Computed values

a shorted capacitor of polar (Pca21) Hf0.5Zr0.5O2 (001) between Ti-ended TiN(111) electrodes (8 cation planes thick, ordered alloy, rock-salt TiN strained to fit the film, abrupt single-domain model, polarization counted from cubic fluorite, with 1/2 O removed and 1/2 N added for each outermost cation at its top interface, polarized away from the top interface, at the interface that the polarization points toward) was studied in r2SCAN+rVV10 (remark: not checked against measurements; the film became distorted at an interface; the film reconstructed here), where its number of contacts per unit area between film Zr and electrode Ti atoms equals 13.9 per nm², its shortest Zr(film)–Ti(electrode) distance equals 2.87 Å and its average Zr(film)–Ti(electrode) contact distance equals 3.37 Å.